(111) surface of germanium with every outermost atom terminated by a single hydrogen atom, etch step (*Ge)Ge(OH)3 + H2O(g) → *GeH + Ge(OH)4(g) (H2O breaking the last Ge-Ge back bond; once the site has reacted with 2 H2O), 1.25 nm² cell
functional: r2SCAN+rVV10
Ge-O distance at the transition state (a bond that the reaction forms): 1.95 Å
Ge-H distance at the transition state (a bond that the reaction forms): 2.91 Å
O-H distance at the transition state (a bond that the reaction breaks): 1.00 Å
Ge-Ge distance at the transition state (a bond that the reaction breaks): 3.22 Å